Calculated properties

amorphous InGaZnO4 of low density (5.24 g/cm³), O atom (bonded to 2 In and 2 Ga; 2.97 Å from the defect) at an O vacancy holding one H (charge +1; as H on metal; the missing O was bonded to 2 Ga and 1 Zn; nearest metals Ga at 1.9 Å, Zn at 2.7 Å, Ga at 3.1 Å, Zn at 3.2 Å and Ga at 3.3 Å) by r2SCAN (remark: such values missed their lab check; a learned potential made the glass) => ¹⁷O NMR quadrupolar coupling parameter C_Q 2.60 MHz, EFG asymmetry parameter η 0.40